First-principles data

## BaCdInBi₂ (P6₃/mmc, hexagonal)
r²SCAN+rVV10 results
volume: 36 Å³ per atom

## Mn3Cu4Si (R-3m)
r2SCAN meta-GGA results
formation energy: 0.0 eV per atom

## Zr2Nb6Fe11 (P-6m2)
r2SCAN meta-GGA results
bulk modulus: 152 GPa

## MgB12H9 (Cm), (010) surface
r2SCAN meta-GGA results
ionization energy: 4.8 eV

## Rb2KZrSeClF4 (Imm2)
r2SCAN meta-GGA results
bulk modulus: 22 GPa

## TcNi₂B₂ (Pmmm, orthorhombic)
r2SCAN meta-GGA results
formation energy: -0.3 eV per atom

## Bi₂IrO₇ (P1̄, triclinic)
r²SCAN+rVV10 results
volume: 13 Å³ per atom

## HoMnFeCP (C2/m, monoclinic)
r2SCAN meta-GGA results
remark: 4f moments left out
magnetic moment: 0.0 μB per atom